First-principles data

clean (0001) surface of ruthenium, reaction Ru(tmm)(CO)3 → Ru(tmm)(CO)3* (between the inhibitors; Ru(tmm)(CO)3 = tricarbonyl(trimethylenemethane)ruthenium) at a full inhibitor layer of (dimethylamino)dimethyl(octyl)silane (bound by SiMe2(nOct)(NMe2) → SiC12H28N* + ½ H2; 1.9 per nm²), less one molecule per cell,, cell footprint 1.57 nm², gas pressure set to 10 Pa by transition-state theory on optB88-vdW//r2SCAN+rVV10 (remark: not checked against measurements; from a constrained structure, not a true saddle; the reference layer relaxed to a lower form; the top may be a constrained point on the way into the layer; with estimated vibrations) -> base-10 logarithm of the per-site net rate in s⁻¹ at 150 °C, assuming no competing reactions 0.0, base-10 logarithm of the per-site net rate in s⁻¹ at 250 °C, assuming no competing reactions -0.2, base-10 logarithm of the per-site net rate in s⁻¹ at 350 °C, assuming no competing reactions -0.2
H/O/TiN(111) with a full O layer on the next-layer N sites and an H:O ratio of 1:3, H sitting on O, reaction O-[C6H11]* + HfCl4 → O-HfCl3* + [C6H11]Cl at a full inhibitor layer of 3-hexyne (bound by hexyne + H* → C6H11*; 3.1 per nm²), cell footprint 1.62 nm², gas pressure set to 10 Pa by transition-state theory on rev-vdW-DF2//r2SCAN+rVV10 (remark: not checked against measurements; from a constrained structure, not a true saddle; the final products' energy is unknown; with estimated vibrations) -> base-10 logarithm of the per-site net rate in s⁻¹ at 150 °C, assuming no competing reactions -50.5, base-10 logarithm of the per-site net rate in s⁻¹ at 250 °C, assuming no competing reactions -41.2, base-10 logarithm of the per-site net rate in s⁻¹ at 350 °C, assuming no competing reactions -34.9
amorphous Si3N4 with 4.3 NH2 and 4.3 NH per nm², reaction [C8H18O3P]* + Ru(tmm)(CO)3 → [C8H18O3P]Ru(tmm)(CO)2* + CO (Ru(tmm)(CO)3 = tricarbonyl(trimethylenemethane)ruthenium) at a full inhibitor layer of octylphosphonic acid (bound by OctPO3H2 + NH2* → PC8H18O3* + NH3; 4.3 per nm²), less one molecule per cell,, 1.16 nm² cell, gas at 10 Pa by transition-state theory on HSE06-D3(BJ)//r2SCAN+rVV10 (remark: not checked against measurements; a lower path may exist; a structure isn't fully relaxed; energies may be too low, as the slab itself rearranged; from a constrained structure, not a true saddle; its edge-sharing tetrahedra may be unusually reactive; one patch of a glass that a learned potential made; the final products' energy is unknown; the reference layer relaxed to a lower form; the slab has a lower form; with estimated vibrations) -> base-10 logarithm of the per-site net rate in s⁻¹ at 150 °C, assuming no competing reactions -56.4, base-10 logarithm of the per-site net rate in s⁻¹ at 250 °C, assuming no competing reactions -45.6, base-10 logarithm of the per-site net rate in s⁻¹ at 350 °C, assuming no competing reactions -38.3
amorphous SiO2 with 4.1×10¹⁴ OH/cm², reaction Ru(tmm)(CO)3 → Ru(tmm)(CO)2* + CO (Ru(tmm)(CO)3 = tricarbonyl(trimethylenemethane)ruthenium) at a full inhibitor layer of octylphosphonic acid (bound by OctPO3H2 + OH* → PC8H18O3* + H2O; 4.1 per nm²), less one molecule per cell,, cell footprint 1.45 nm², gas pressure set to 10 Pa by transition-state theory on rev-vdW-DF2//r2SCAN+rVV10 (remark: not checked against measurements; a higher saddle may lie on the way; from a constrained structure, not a true saddle; one patch of a glass that a learned potential made; the reference layer relaxed to a lower form; the separated products may be too high; the slab has a lower form; with estimated vibrations) -> base-10 logarithm of the per-site net rate in s⁻¹ at 150 °C, assuming no competing reactions -26.1, base-10 logarithm of the per-site net rate in s⁻¹ at 250 °C, assuming no competing reactions -21.5, base-10 logarithm of the per-site net rate in s⁻¹ at 350 °C, assuming no competing reactions -18.3
amorphous HfO2 with 6.7×10¹⁴ OH/cm², reaction O-H* + HfCl4 → O-HfCl3* + HCl at a full inhibitor layer of 1,3-dimethylimidazol-2-ylidene (bound by IMe + H* → C5H9N2*; 0.8 per nm²), cell footprint 1.19 nm², gas pressure set to 10 Pa by transition-state theory on ωB97M-V//r2SCAN+rVV10 (remark: not checked against measurements; from a constrained structure, not a true saddle; one patch of a glass that a learned potential made; the products lie above the transition state; with estimated vibrations) -> base-10 logarithm of the per-site net rate in s⁻¹ at 150 °C, assuming no competing reactions -6.8, base-10 logarithm of the per-site net rate in s⁻¹ at 250 °C, assuming no competing reactions -2.7, base-10 logarithm of the per-site net rate in s⁻¹ at 350 °C, assuming no competing reactions -0.1
clean (111) surface of copper, reaction Ru(tmm)(CO)3 → Ru(tmm)(CO)2* + CO* (Ru(tmm)(CO)3 = tricarbonyl(trimethylenemethane)ruthenium) at a full inhibitor layer of 1-hexene (bound by BuCHCH2 → C6H11* + ½ H2; 2.7 per nm²), cell footprint 1.48 nm², gas pressure set to 10 Pa by transition-state theory on optB88-vdW//r2SCAN+rVV10 (remark: not checked against measurements; from a constrained structure, not a true saddle; the inhibitors move aside, over an unknown barrier; the product can fall back, so it assumes a further step that takes 1 s; the top may be a constrained point on the way into the layer; with estimated vibrations) -> base-10 logarithm of the per-site net rate in s⁻¹ at 150 °C, assuming no competing reactions -11.4, base-10 logarithm of the per-site net rate in s⁻¹ at 250 °C, assuming no competing reactions -11.8, base-10 logarithm of the per-site net rate in s⁻¹ at 350 °C, assuming no competing reactions -12.0
clean (110) surface of tungsten, reaction SiH(NMe2)3 → SiH(NMe2)2* + NMe2* (SiH(NMe2)3 = tris(dimethylamino)silane) at a full inhibitor layer of butanethiol (bound by BuSH → C4H9S* + ½ H2; 6.1 per nm²), cell footprint 1.48 nm², gas pressure set to 10 Pa by transition-state theory on r2SCAN+rVV10 (remark: not checked against measurements; from a constrained structure, not a true saddle; the final products' energy is unknown; with estimated vibrations) -> base-10 logarithm of the per-site net rate in s⁻¹ at 150 °C, assuming no competing reactions -112.3, base-10 logarithm of the per-site net rate in s⁻¹ at 250 °C, assuming no competing reactions -91.7, base-10 logarithm of the per-site net rate in s⁻¹ at 350 °C, assuming no competing reactions -77.6
a-MoO3 surface (4.1 OH nm⁻²) representing the native oxide of molybdenum, reaction O-H* + Ru(tmm)(CO)3 → O-Ru(CO)3(tmm·H)* (Ru(tmm)(CO)3 = tricarbonyl(trimethylenemethane)ruthenium) at a full inhibitor layer of pyridine (bound by pyridine → C5H4N* + H*; 2.0 per nm²), less one molecule per cell,, cell footprint 1.46 nm², gas pressure set to 10 Pa by transition-state theory on r2SCAN+rVV10 (remark: not checked against measurements; a structure isn't fully relaxed; from a constrained structure, not a true saddle; one patch of a glass that a learned potential made; the product can fall back, so it assumes a further step that takes 1 s; with estimated vibrations) -> base-10 logarithm of the per-site net rate in s⁻¹ at 150 °C, assuming no competing reactions -2.8, base-10 logarithm of the per-site net rate in s⁻¹ at 250 °C, assuming no competing reactions -4.9, base-10 logarithm of the per-site net rate in s⁻¹ at 350 °C, assuming no competing reactions -6.2